DFT results

## La$_{2}$NiSi$_{3}$ (No. 189)
MS-PBEl results
calculated band gap: 0.00 eV

## ZnNi$_{3}$S$_{4}$ (No. 215)
WC results
volume: 15.7 Å³/atom

## KCrS$_{2}$O$_{8}$ (No. 147)
OFR2 results
remark: doubtful
m$_{h}$* (harmonic average over directions): 8.317 m0

## ScInSe$_{2}$ (No. 164)
SCAN results
calculated band gap: 0.00 eV